With r2SCAN+rVV10, we obtain for the reaction O-GaMe2* + O3 → O-GaMe(OOOMe)* (oxidant's insertion; following O-H* + GaMe3 → O-GaMe2* + CH4; the grafted Ga is bonded to one O and one OH of the surface) on hydroxylated β-Ga2O3(010) with 5.8 terminal and 5.8 bridging OH/nm² (in-plane supercell area 1.37 nm²) (remark: not checked against measurements; an electron probably moves on adsorption; the surface has already gained unpaired spins) an adsorption energy before reaction (negative if bound) of -0.78 eV.
Calculations on an N vacancy near the interface of Al2O3 on Al0.25Ga0.75N(0001) (1.5 Å into the Al0.25Ga0.75N from interface 1, the Ga face, (0001), of Al0.25Ga0.75N against Al2O3, at a site bonded to 1 Al + 3 Ga) with r2SCAN meta-GGA (remark: one site in one model; the same calculation in HSE06 missed its lab check) yield an effective Hubbard correlation energy U of the defect at charge -1 of 0.84 eV and an effective Hubbard correlation energy U of the defect at charge -2 of 0.10 eV.
Calculations on a free pair of neutral fluorine and lanthanum atoms (lowest-energy electronic solution found, head-on encounter, energy as E_CM) with scalar-relativistic Hartree-Fock (remark: not checked against measurements; the basis may hold a barely bound electron too tightly) yield a distance of closest approach r_0 at E = 3000 eV of 0.3274 Å.
With rev-vdW-DF2//r2SCAN+rVV10, we obtain for the reaction [C4H10O3P]H* + Ru(EtCp)2 → [C4H10O3P]Ru(EtCp)* + EtCpH (Ru(EtCp)2 = bis(ethylcyclopentadienyl)ruthenium) at a full inhibitor layer of butylphosphonic acid (bound by BuPO3H2 → PC4H10O3* + ½ H2; 5.4 per nm²), less one molecule per cell, on W (110), bare (in-plane cell area 1.48 nm²) (remark: not checked against measurements; from a constrained structure, not a true saddle; the reference layer relaxed to a lower form) a transition-state energy relative to the separated reactants of 5.46 eV and an activation energy E_a referenced to the adsorbed state of 5.96 eV.
With r2SCAN on HSE06 geometries, we obtain for the complex formed by Pt at a substitutional site and interstitial H in silicon (charge 0, spin 1/2, about Cs symmetry, nucleus: Si with 4 Si at 2.35 to 2.36 Å, 5.94 Å from the atom with the most spin, mean of 2 alike) a Voronoi spin population of the atom of 0.033 electrons.
Calculations on the metal with the most spin at an O vacancy (charge +1) in amorphous InGaZnO_x (In/Ga/Zn molar ratio 5/1/3) with r2SCAN meta-GGA (remark: not checked against measurements; a learned potential made the glass; this method's Ga and In couplings were 30 to 70% too small in two measured radicals; the isotropic part lacks core polarization; such forms are almost never the stable ones; some sites may ionize in a larger cell; some sites aren't minima in HSE06) yield an isotropic ⁶⁹Ga hyperfine coupling (mean over 4 sites where that is Ga) of 983 MHz, an isotropic ⁶⁹Ga hyperfine coupling (lowest of 4 sites where that is Ga) of 578 MHz, an isotropic ⁶⁹Ga hyperfine coupling (highest of 4 sites where that is Ga) of 1294 MHz and a scatter (1σ) of the isotropic ⁶⁹Ga hyperfine coupling (over 4 sites where that is Ga) of 315 MHz.
Calculations on the complex formed by a C dopant on an Al site and an Al monovacancy in α-aluminum oxide in R-3c, no. 167 (charge +3, spin 5/2, about C1 symmetry, nucleus: O with 3 Al at 1.86 to 1.94 Å, 4.12 Å from the atom with the most spin, mean of 2 alike) with DD-PBE0 on HSE06 geometries yield an a_iso(¹⁷O) of -10.8 MHz, an A_dip(¹⁷O) (A∥ = A_iso + 2A_dip) of -25.1 MHz, a nuclear quadrupole coupling constant of ¹⁷O of -13.8 MHz and a Voronoi spin population of the atom of 0.813 electrons.
With r2SCAN+rVV10, we obtain for a NaCl-type MgO–BeO superlattice with (110) orientation (3 and 1 cation planes in turn, stress-free, space group Pm, pseudocubic axes a ≤ b) (remark: not checked against measurements) an average polar displacement of Mg along a of 0.029 Å, an average polar shift of Mg in the b direction of 0.029 Å, an avg. Mg polar shift ∥ c of 0.119 Å and an ionic polarization P_ion (nominal charges) of 54.4 μC/cm2.
Calculations on a Zn atom (bonded to 5 O; to 4 O without the defect; 2.66 Å from the defect) at interstitial H (charge -1; as a hydroxyl; nearest metals In at 2.6 Å, In at 2.6 Å, Zn at 2.7 Å, In at 2.8 Å and In at 2.8 Å) in amorphous InGaZnO_x (In/Ga/Zn molar ratio 4/1/1) with HSE06 on r2SCAN geometries (remark: such values missed their lab check; a learned potential made the glass; metals trap two of the electrons, and in HSE06 such forms are almost never as stable as charge +1) yield a C_Q(⁶⁷Zn) of 29.8 MHz.
Calculations on a Zn atom (bonded to 4 O at 1.97 to 2.00 Å) in amorphous In-Ga-Zn oxide (In:Ga:Zn = 1:1:4) (defect-free, quenched sample 4) with r2SCAN with semicore states (remark: such values missed their lab check; a learned potential made the glass) yield a C_Q(⁶⁷Zn) of 23.1 MHz.
Calculations on the reaction C2H3O2* + H2O → AcOH + OH* at a full inhibitor layer of acetic acid (bound by AcOH + OH* → C2H3O2* + H2O; 4.5 per nm²) on hydroxylated ZrO2(-111) in the monoclinic phase, with 4.5 bridging OH/nm² (1.33 nm² surface unit cell, gas-phase pressure of 10 Pa) with transition-state theory on r2SCAN+rVV10 (remark: this method missed its lab check on layers' densities and losses) yield an E_A (Arrhenius) for volatile product desorption at 250 °C of 1.01 eV, a log10(ν_des / s⁻¹) of the gaseous product at 250 °C of 18.6 and a log10 of the desorption rate constant of the gaseous product in s⁻¹ at 250 °C of 8.9.
With r2SCAN-D4//ωB97X-D3(BJ), we obtain for the gas-phase dissociative ionization e⁻ + n-C4F9 → CF3CF2CF2CF + F⁺ + 2 e⁻ (parent molecule: nonafluorobutyl radical) (remark: not checked against measurements) a thermochemical reaction threshold ΔE(0 K) of 22.63 eV.